DFT results

We ran rev-vdW-DF2 on adsorbed H on Si-precovered (15.3 nm⁻²) Ni-terminated δ-Ni2Si(100) (cell axes ordered b < a < c) (1.05 nm² cell) (remark: this method missed its lab check on clean surfaces) and found that its formation energy (against H2(g)) is -0.37 eV and its change in adsorption energy from the clean surface (positive if weaker) is -0.10 eV.
When Ar migration by the interstitial mechanism in TiSi [Pnma] (at the highest saddle for diffusion along [010], Ar next to 3 Ti and 2 Si, host Ti displaced off the lattice sites) is calculated with r²SCAN, the shortest Ar-Ti distance is 2.21 Å, the shortest Ar-Si distance is 2.25 Å, the distance of Ar from the nearest ideal Ti site (a vacated one) is 1.45 Å and the length of Ar's hop is 2.56 Å.